the rubidium gold carbide RbAuC₂ (P4₂/mmc) was studied in r2SCAN, where its formation energy per atom equals 0.08 eV atom⁻¹.
intermetallic In₂Sc₂Zr (I4/mmm) was studied in TM, where its formation energy per atom equals -0.17 eV atom⁻¹.
Within r2SCAN, Ca3Zn (P-6m2) is found to have a formation energy per atom of -0.01 eV atom⁻¹.
Within HSE06, the yttrium palladium germanide YPdGe₂ (R3̄m) (remark: doubtful: it includes the strain energy of another functional's geometry) is found to have a formation energy per atom of -0.83 eV atom⁻¹.
PbSnSeTe (P2₁/m) was studied in vdW-DF-cx, where its formation energy per atom equals -0.43 eV atom⁻¹.
Al₇NP₃As₃ (R3m) was studied in HSE06 (remark: doubtful: it includes the strain energy of another functional's geometry), where its formation energy per atom equals -0.61 eV atom⁻¹.
Within PET-OMat-S (machine-learned potential), Co4Zn (I4/m) is found to have a formation energy per atom of 0.03 eV atom⁻¹.
Within PBEsol, Na2POF5 (Imm2) is found to have a formation energy per atom of -2.58 eV atom⁻¹.
V6Al2C (Immm) was studied in vdW-DF3-opt1, where its formation energy per atom equals -0.28 eV atom⁻¹.
V4Rh (I4/m) was studied in r2SCAN, where its formation energy per atom equals -0.30 eV atom⁻¹.
Within HSE06, intermetallic TiIrRhPb (I4̄m2) is found to have a formation energy per atom of -0.56 eV atom⁻¹.
ordered Y₃ZnAl₁.₅In₀.₅ (I4mm) was studied in PBEsol, where its formation energy per atom equals -0.44 eV atom⁻¹.
intermetallic WIr₂Cu (I4/mmm) was studied in vdW-DF2 (remark: doubtful: it includes the strain energy of another functional's geometry), where its formation energy per atom equals -0.04 eV atom⁻¹.
the hafnium tin selenide Hf₃SnSe₈ (P2) was studied in TPSS (remark: doubtful: it includes the strain energy of another functional's geometry), where its formation energy per atom equals -0.99 eV atom⁻¹.
Within PBEsol, ordered MgSe₀.₂₅Te₀.₇₅ (Cmmm) is found to have a formation energy per atom of -0.91 eV atom⁻¹.
the iridium boride IrB₂ (Pmmn) was studied in rSCAN, where its formation energy per atom equals -0.10 eV atom⁻¹.
the copper hafnium oxide CuHfO₃ (R3c) was studied in mBEEF (remark: doubtful: it includes the strain energy of another functional's geometry), where its formation energy per atom equals -2.46 eV atom⁻¹.
RbTaSI4 (C2) was studied in r2SCAN+D3(BJ)+SOC, where its formation energy per atom equals -1.20 eV atom⁻¹.
intermetallic Li₃CeBi₂ (P3̄m1) was studied in HSE06, where its formation energy per atom equals -1.00 eV atom⁻¹.
the barium ruthenium iridium arsenide BaRuIrAs₂ (I4̄m2) was studied in HSE06, where its formation energy per atom equals -0.86 eV atom⁻¹.
the calcium zirconium antimonide CaZrSb (P4/nmm) was studied in LAK (remark: doubtful: it includes the strain energy of another functional's geometry), where its formation energy per atom equals -0.78 eV atom⁻¹.
Within r2SCAN+SOC, the strontium palladium gold silicide SrPdAuSi₂ (I4̄m2) is found to have a formation energy per atom of -0.65 eV atom⁻¹.
intermetallic TiPd₂In (P4/mmm) was studied in r2SCAN, where its formation energy per atom equals -0.61 eV atom⁻¹.
Within PET-OMat-S (machine-learned potential), Si3GeSn2 (P3m1) is found to have a formation energy per atom of 0.13 eV atom⁻¹.